Computed values

| formula | space group | case | functional | remark | result |
|---|---|---|---|---|---|
| In3SbS2 | Immm | at 0.5 GPa | HSE06 hybrid DFT | - | density of states within about 0.2 eV of the Fermi energy 0.203 states/eV per atom |
| Ca2Au2PBi | P3m1 | 4 GPa | MACE-MPA-0 (machine-learned potential) | without LO-TO splitting | highest phonon wavenumber at q = 0 (without LO–TO splitting) 209 cm^-1 |